## chalcopyrite CaGeN$_{2}$, electrons in the conduction band
HSE06 + spin-orbit coupling results
Seebeck coefficient S at T = 900 K and doping concentration 1e+18 cm⁻³: -486 uV/K
Seebeck coefficient S at T = 900 K and doping concentration 1e+19 cm⁻³: -291 uV/K
Seebeck coefficient S at T = 900 K and doping concentration 1e+20 cm⁻³: -120 uV/K

## Ba2GaSbO (space group P21/m)
r²SCAN+rVV10 results
1D u$_{rms}$(Ba) at 298 K: 0.109 Å
1D u$_{rms}$(Ga) at 298 K: 0.109 Å
1D u$_{rms}$(Sb) at 298 K: 0.104 Å
1D u$_{rms}$(O) at 298 K: 0.114 Å

## RbVP$_{2}$S$_{7}$ (space group C2)
r²SCAN+rVV10 results
calculated minimum direct band gap: 0.86 eV

## MnGa$_{2}$TeSe$_{3}$ (space group P1), at 300 K
r²SCAN+rVV10 results
50% quantile of the κ$_{L}$-weighted phonon frequency distribution for a 100 nm grain size: 43 1/cm
90% quantile of the κ$_{L}$-weighted phonon frequency distribution for a 100 nm grain size: 84 1/cm

## Ba$_{6}$Te$_{3}$Se$_{2}$S (space group C2/m)
r²SCAN+rVV10 results
phonon free energy F$_{ph}$(50 K): 16 meV per atom
phonon free energy F$_{ph}$(100 K): 8 meV per atom
phonon free energy F$_{ph}$(200 K): -22 meV per atom
phonon free energy F$_{ph}$(298 K): -65 meV per atom
phonon free energy F$_{ph}$(600 K): -241 meV per atom
phonon free energy F$_{ph}$(1000 K): -534 meV per atom

## BaCaMgP$_{2}$ (space group Cmc2$_{1}$), at 600 K
r²SCAN+rVV10 results
phonon thermal conductivity: 1.5 W/(m K)
isotopically pure κ$_{ph}$: 1.5 W/(m K)
phonon thermal conductivity for a grain size of 100 nm: 1.2 W/(m K)
thermal diffusivity α (lattice only): 0.95 mm²/s
ρc_v: 1.55 MJ/(m³ K)
anharmonic phonon linewidth as a percentage of phonon frequency (weighted by heat capacity): 3.5

## Tl$_{4}$O$_{3}$ (space group P2$_{1}$/m)
r²SCAN+rVV10 results
highest lattice vibrational frequency: 429 1/cm
frequency of the highest longitudinal optical (LO) mode at the Γ point: 429 1/cm

## YNi2Ge2 (space group I4/mmm)
r²SCAN results
(1/ρ)(dρ/dT) at 300 K: 0.35 % per K
volume resistivity at 77 K: 4.0 uOhm cm
electrical resistivity ρ at 300 K of a 8 nm wire oriented along the most favourable of the three axes: 23 uOhm cm
current-weighted carrier mean free path ℓ (300 K): 6.1 nm
transport relaxation time τ$_{tr}$ (Drude model, 300 K): 9.2 fs
electronic thermal conductivity κ$_{e}$ at 300 K estimated using the Wiedemann-Franz law: 33 W/(m K)